Compound & Case & Theory & Remark & Result \\
\hline
film of NbPt$_{2}$ on InGaAs$_{2}$(110) & - & r²SCAN & - & interface energy per unit area 0.96 J/m^2 \\
1L-HfSe$_{2}$ on a PdBi$_{2}$ electrode & - & r2SCAN+rVV10 with HSE06 band edges & this method failed a lab check: a barrier's change between two contacts, against spectra & n-type SBH 0.204 eV; p-type SBH 0.932 eV \\
Ta$_{2}$O$_{5}$(111)/Ni(110) interface & - & r2SCAN+rVV10 & this method missed its lab check & film ε$_{∞}$,zz (z along the surface normal) 4.98 \\
Al_Si at the MoSi$_{2}$(001)/Si(110) interface & 1.59×10¹⁴ cm⁻² & HSE & an idealized interface; the same calculation in r2SCAN failed its lab check & Φ$_{Bn}$ 0.68 eV; Φ$_{Bp}$ 0.47 eV \\